L10 FePd, u: 2.1, j: 0.82, double counting: fixed, bands: r2scan, kelvin: 600
functional: r2SCAN+DMFT at 600 K with U = 2.1 eV, J = 0.82 eV and a fixed double counting
spectral weight on magnetic ions normalised to the total at the poorer edge of the DMFT energy gap, assigned 0 if there is no gap or a broad band sets it: 0.00 %

CMgN2Ti2 (space group P-3m1, no. 164)
functional: DFT (r2SCAN)
E_form: -1.35 eV per atom

LaCI (space group C2/m)
functional: r2SCAN+rVV10
net magnetic moment μ: 0.00 μB per atom

W2O5I2 (space group C2/c)
functional: DFT (r2SCAN)
electronic contribution to the dielectric constant from r2SCAN: 10.04

Mn5PdPt4 (110) surface (space group C2/m, no. 12)
functional: DFT (r2SCAN)
workfunction: 4.40 eV

Lu4FeVO10 (space group P1)
functional: r2SCAN+U
density: 8.33 g/cm^3

Co3Si (space group Fm-3m), j: 0.2, double counting: fixed, bands: pbesol, kelvin: 600
functional: PBEsol+DMFT at 600 K with J = 0.2 eV and a fixed double counting, paramagnetic
energy gap from paramagnetic DMFT: 0.0 eV
mass renormalisation factor within DMFT: 1.85
linear specific-heat coefficient γ (DMFT, per f.u.): 77.7 mJ/(mol K²)
maximum persistent local magnetic moment along one axis in the paramagnetic state (DMFT): 0.64 Bohr magnetons
largest single-axis instantaneous local moment from dynamical mean-field theory: 1.38 Bohr magnetons
measured: Co3Si (phase not stated): band gap 0 eV (metallic, no gap)

MnCo2Sn3 (space group Cmmm)
functional: DFT (r2SCAN)
shear modulus: 59 GPa
modulus of elasticity in tension: 147 GPa

Se6Sn2Zr (space group P21/m, no. 11)
functional: r2SCAN+rVV10
density: 5.51 g/cm^3
decomposition energy (negative if stable): 44 meV atom⁻¹
energy of cohesion: 4.01 eV per atom

Li5Rh3O8 (space group R-3m)
functional: DFT (r2SCAN)
density: 5.40 g/cm^3
decomposition energy (negative if stable): 5 meV atom⁻¹
energy of cohesion: 4.49 eV per atom
D(EF): 0.06 per eV per atom

Ge3N4Y2 (space group P-421m, no. 113)
functional: hybrid DFT (HSE06)
theoretical minimum direct band gap: 2.12 eV
density: 5.49 g/cm^3

Al8CoFe4NiPd2 (space group I4/mmm, no. 139)
functional: DFT (r2SCAN)
density: 6.33 g/cm^3
decomposition energy (negative if stable): 32 meV atom⁻¹
energy of cohesion: 4.54 eV per atom
D(EF): 0.27 per eV per atom